DFT results

r²SCAN+rVV10 run on Si(110) surface with all other sites capped by H, band of the wag of AsH2 bonded to Si (one mode per cell) at the reacting site after the step AsH3(g) → AsH2* + H* (at two bonded surface atoms (bare Si and bare Si)), 1.3 nm² cell (remark: not checked against measurements; the product may have lower forms) finished: infrared intensity (per cell, field normal to the surface) = 3.3 km/mol
rev-vdW-DF2 run on amorphous Si3N4 with 4.3 NH2 and 4.3 NH per nm², band of the antisymmetric Si-C stretch of CH3 bonded to Si (mixed with the rock of CH3 bonded to Si; the lower in wavenumber of 2 such; 2 modes per cell) at the reacting site after the step N-H* + SiMe3(NMe2) → N-SiMe3* + HNMe2, 1.2 nm² cell (remark: not checked against measurements; one small patch, and a learned potential made the glass; the product may have lower forms) finished: infrared intensity (per cell, field normal to the surface) = 7.0 km/mol
r²SCAN+rVV10 run on Q³ α-cristobalite SiO₂(101) surface (4.9 SiOH nm⁻²), band of the C-H stretch of CH bonded to two C and O (one mode per cell) at the reacting site after the step O-SiMe3* + AlMe2(OiPr) → O-AlMe(OiPr)* + SiMe4 (earlier: SiMe3(NMe2) binds at O-H and loses NMe2 as HNMe2), 1.6 nm² cell (remark: not checked against measurements; the product may have lower forms) finished: infrared intensity (per cell, field normal to the surface) = 0.5 km/mol
PBEsol run on amorphous InGaZnO₄ surface model (OH coverage = 6.9 nm⁻²), band of the bend of OH bonded to two Zn (the lower in wavenumber of 2 such; one mode per cell) at the reacting site after the step O-H* + Si(OEt)4 → O-Si(OEt)3* + EtOH, 1.2 nm² cell (remark: not checked against measurements; one small patch, and a learned potential made the glass; the product may have lower forms) finished: infrared intensity (per cell, field normal to the surface) = 1.2 km/mol
PBEsol run on surface-hydroxylated α-Al₂O₃(0001) with bridge-bonded OH at an areal density of 15.3 nm⁻², band of the Ti-O stretch of O bonded to two Al and Ti (mixed with the Al-O stretch of O bonded to two Al and Ti; one mode per cell) at the reacting site after the step O-SiMe3* + TiCl4 → O-TiCl3* + SiMe3Cl (earlier: SiMe3(NMe2) binds at O-H and loses NMe2 as HNMe2), 1.4 nm² cell (remark: not checked against measurements; the product may have lower forms) finished: infrared intensity (per cell, field normal to the surface) = 92 km/mol
PBEsol run on hydroxylated monoclinic HfO₂(001) (bridging OH density 7.6 nm⁻²), band of the Hf-Cl stretch of Cl bonded to Hf (one mode per cell) at the reacting site after the step O-H* + (O)2HfCl2* → (O)3HfCl* + HCl (earlier: HfCl4 binds at O-H and loses Cl as HCl, then the grafted group loses Cl as HCl to another O-H; one surface proton had also moved), 1.1 nm² cell (remark: not checked against measurements; the product may have lower forms) finished: infrared intensity (per cell, field normal to the surface) = 16 km/mol
PBEsol run on pristine Mo(110), band of the torsion of CH3 bonded to three Mo (one mode per cell) at the reacting site after the step GaMe3 → GaMe2* + Me*, 1.1 nm² cell (remark: not checked against measurements; the product may have lower forms) finished: infrared intensity (per cell, field normal to the surface) = 0.0 km/mol
rev-vdW-DF2 run on bare Ru(0001), band of the in-plane vibration of H bonded to three Ru (2 modes per cell) at the reacting site after the step Me* → CH2* + H* (earlier: Me is adsorbed alone), 1.0 nm² cell (remark: not checked against measurements; the product may have lower forms) finished: infrared intensity (per cell, field normal to the surface) = 0.1 km/mol
PBEsol run on hydroxylated bixbyite Y2O3(111), with 3.1 bridging OH per nm², band of the Mo-Cl stretch of Cl bonded to Mo (mixed with the skeletal bend at Mo bonded to Cl and three O; one mode per cell) at the reacting site after the step O-H* + MoO2Cl2 → O-MoO2Cl* + HCl, 1.9 nm² cell (remark: not checked against measurements; the product may have lower forms) finished: infrared intensity (per cell, field normal to the surface) = 64 km/mol
r²SCAN+rVV10 run on SiC(11-20) (4H polytype, otherwise H-capped), band of the Si-H stretch of SiH bonded to three C (the higher in wavenumber of 2 such; 2 modes per cell) beside the reacting site before the step SiH4(g) → SiH3* + H* (at two bonded surface atoms (bare Si and bare C)), 1.1 nm² cell (remark: not checked against measurements) finished: infrared intensity (per cell, field normal to the surface) = 43 km/mol